DFT results

Calculations on a (100) slab of TaFeGe (space group F-43m, #216) with DFT (r2SCAN) yield a surface energy of 2.22 J/m².
With DFT (r2SCAN), we obtain for a (100) slab of Zr3O3N2 (space group C2/c, #15) a surface energy of 1.12 J/m².
With DFT (r2SCAN), we obtain for a (001) slab of orthorhombic zirconium(IV) nitride a surface energy of 2.04 J/m².
Calculations on a (0001) slab of NaY2Se3 (space group P6_3/mmc, #194) with DFT (r2SCAN) yield a surface energy of 0.45 J/m².
With DFT (r2SCAN), we obtain for a (11-20) slab of VRu2Os3 (space group P-62m, #189) a surface energy of 3.01 J/m².
Calculations on a (101) slab of Cr2GeO6 (space group P4_2/mnm, #136) with DFT (r2SCAN) yield a surface energy of 1.29 J/m².
Calculations on a (114) slab of LaSbSe4 (space group P2_1/m, #11) with r²SCAN+D4 yield a surface energy of 0.40 J/m².
With DFT (r2SCAN), we obtain for the (31-3) surface of Mo5Al13 (space group C2/m) a surface energy of 1.84 J/m².